Formula	System	Theory	Remark	Transition level above valence band of amorphous In2O3 (+4/+3) [eV]	Transition level above valence band of amorphous In2O3 (+2/+1) [eV]	Transition level above valence band of amorphous In2O3 (+2/-1) [eV]	Transition level above valence band of amorphous In2O3 (+1/0) [eV]	Transition level above valence band of amorphous In2O3 (0/-1) [eV]
N_O near the a-HfO2/a-In2O3 interface	depth in a-In2O3 = 2.3 Å, relative to interface 1	r²SCAN	one site in one model; one charge is only metastable; the glass itself may hold the carrier; includes a wider rearrangement of the stack; the same calculation in HSE06 missed its lab check	1.43	1.36	1.26	1.23	1.20